Calculated properties

Q: What does r²SCAN+rVV10 give for orthorhombic AlSr2SbSe5 [Cmc21, No. 36]?
A: The mean electron mass is 0.54 m_e.

Q: What does r2SCAN meta-GGA give for La11Ni4Ag9 [Cmmm]?
A: The nearest neighbours (La–Ni) is 2.84 Å, the nearest neighbours (Ni–Ag) is 2.98 Å and the nearest neighbours (La–Ag) is 3.20 Å.

Q: What does r²SCAN+U+rVV10 give for orthorhombic MoTlRb2Br6 [Pmmn, No. 59]?
A: The electrons per atom (filled shells, Rb 4p) is 6.0, the band centre from the valence band top (filled shells, Rb 4p) is -9.80 eV, the electrons per atom (filled shells, Tl 6s) is 1.9, the band centre from the valence band top (filled shells, Tl 6s) is -3.44 eV, the electrons per atom (filled shells, Tl 6p) is 0.9 and the electrons per atom (filled shells, Mo 4d) is 4.6.

Q: What does r2SCAN meta-GGA give for SrPt2GaSi [P4/nmm]?
A: The mean Bader charge (Sr) is 1.42 e, the mean Bader charge (Pt) is -1.39 e, the mean Bader charge (Ga) is 0.43 e and the mean Bader charge (Si) is 0.93 e.

Q: What does r2SCAN meta-GGA give for orthorhombic ZnNbTa [Cmmm, No. 65]?
A: The states at Fermi level with spin-orbit coupling is 0.54 per eV per atom and the cohesive energy with spin-orbit coupling is 5.15 eV/atom.

Q: What does r2SCAN meta-GGA give for hexagonal Sn3Rh2Y3 [P-62m, No. 189]?
A: The states at the Fermi level is 0.54 per eV per atom.

Q: What does r2SCAN meta-GGA give for tetragonal Nb9HfBa4O18 [P4/mmm, No. 123]?
A: The mean Bader charge (Ba) is 1.59 e, the mean Bader charge (Hf) is 2.66 e, the mean Bader charge (Nb) is 1.67 e and the mean Bader charge (O) is -1.34 e.

Q: What does r2SCAN meta-GGA give for tetragonal SnMoNb2 [P42/mmc, No. 131]?
A: The unscreened plasma energy of free electrons is 2.49 eV, the least unscreened plasma energy over polarisations is 2.41 eV, the lowest plasmon is 20.27 eV, the sunlight absorbed by an opaque piece is 39 %, the daylight through a 10 nm film is 16 % and the width of hyperbolic range is 0.00 eV.

Q: What does r2SCAN meta-GGA give for rhombohedral CuPd4SrSb2 [R-3m, No. 166]?
A: The volume is 19.8 Å³/atom.

Q: What does r2SCAN meta-GGA give for orthorhombic Zn4AgPt3 [Pmmm, No. 47]?
A: The energy of formation is -0.46 eV/atom.

Q: What does r2SCAN meta-GGA give for VCrGa [I4mm]?
A: The electrons per atom (filled shells, V 3d) is 3.9, the band centre from the valence band top (filled shells, V 3d) is -1.83 eV, the electrons per atom (filled shells, Cr 3d) is 5.2, the band centre from the valence band top (filled shells, Cr 3d) is -2.13 eV, the electrons per atom (filled shells, Ga 4s) is 1.1 and the band centre from the valence band top (filled shells, Ga 4s) is -7.31 eV.

Q: What does r2SCAN meta-GGA give for cubic Ni2LiSi [Fm-3m, No. 225]?
A: The unscreened plasma energy of free electrons is 6.99 eV, the lowest plasmon is 19.03 eV, the plasmonic quality −ε1/ε2 at 633 nm is 0.41, the sunlight absorbed by an opaque piece is 36 %, the daylight through a 10 nm film is 41 % and the mean interband ε2 from 800 to 2500 nm is 8.1.

Task: estimate the r2SCAN meta-GGA result for zinc-blende chromium nitride.
Answer: colour CIELAB (L*) 78, colour CIELAB (a*) 1, colour CIELAB (b*) -5 and colour CIELAB (C*) 6

Task: estimate the r2SCAN meta-GGA result for Os2Si3 [Pbcn].
Answer: mean Bader charge (Os) -1.37 e and mean Bader charge (Si) 0.91 e

Task: estimate the r2SCAN meta-GGA result for monoclinic CeNaClF4 [C2/m, No. 12].
Answer: volume 18.1 Å³/atom

Q: What does r2SCAN meta-GGA give for Au6Sn2Ge [C2/m]?
A: The field gradient Vzz (Sn) is -13.9 ×10²¹ V/m², the field gradient's asymmetry (Sn) is 0.32, the field gradient Vzz (Ge) is -12.6 ×10²¹ V/m², the field gradient's asymmetry (Ge) is 0.36, the quadrupole coupling size (Ge) is 59.6 MHz and the highest NQR line (Ge) is 9.83 MHz.

Q: What does r²SCAN+rVV10 give for orthorhombic CdCeCsSe3 [Cmcm, No. 63]?
A: The nearest neighbours (Cd–Se) is 2.61 Å, the nearest neighbours (Ce–Se) is 3.00 Å and the nearest neighbours (Cs–Se) is 3.61 Å.

Task: estimate the r²SCAN+U result for orthorhombic UPbNa2F8 [Pmmm, No. 47].
Answer: sizes of spin moments (with spin-orbit coupling, U) 1.60 μB

Task: estimate the r2SCAN meta-GGA result for BaNpVO6 [P312].
Answer: energy of formation -3.02 eV/atom

Task: estimate the r²SCAN+rVV10 result for rhombohedral SnCr4Te8 [R-3m, No. 166].
Answer: magnetisation 0.34 T and spin polarisation at Fermi level 40 %

Task: estimate the r²SCAN+rVV10 result for monoclinic C3H6Cl4CuN2O [P21/c, No. 14].
Answer: quadrupole coupling size (O) 7.85 MHz and highest NQR line (O) 2.16 MHz

Q: What does HSE06 hybrid DFT give for tetragonal TaK3O4 [I-42m, No. 121]?
A: The calculated band gap is 4.98 eV.

Q: What does r²SCAN shifted to the HSE06 gap give for tetragonal Bi2Ni4Hf3Sb2 [I-42m, No. 121]?
A: The calculated onset above band gap is 0.46 eV, the onset of direct absorption at 10 per μm is 1.53 eV, the direct absorption at 589 nm is 43 per μm and the efficiency of an ideal solar cell 0.5 μm thick by direct absorption is 16.8 %.

Q: What does r2SCAN meta-GGA give for CoPtCu [Pmmn]?
A: The states at Fermi level with spin-orbit coupling is 0.64 per eV per atom and the cohesive energy with spin-orbit coupling is 4.64 eV/atom.